Simulation summary

Calculations on monoclinic ZrBr₄ (space group P2/c) with PET-MAD-S 1.6+D3(BJ) (machine-learned potential) yield a volume of 32 Å³ per atom.